Formula  Symmetry  Method  Elastic constant C44 [GPa]  Isotropic Poisson ratio (VRH)  Longitudinal acoustic velocity (polycrystalline average) [km s⁻¹]  Polycrystalline shear wave velocity [km s⁻¹]  Debye characteristic temperature from elastic data [K]
tetragonal LaIrGe2Sn  I4mm  PET-OMat-S (machine-learned potential)  23.48  0.336  3.934  1.955  232.6
CaNiMnGe2  I-4m2  PET-OMat-S (machine-learned potential)  48.80  0.247  4.605  2.668  341.2
rhombohedral ordered SnSe0.2Te0.8  R-3m  SevenNet-0 (machine-learned potential)  37.37  0.276  3.404  1.895  198.1
tetragonal SnCdAg2Te4  I-42m  PET-MAD-S 1.6+D3(BJ) (machine-learned potential)  15.27  0.394  3.081  1.289  134.8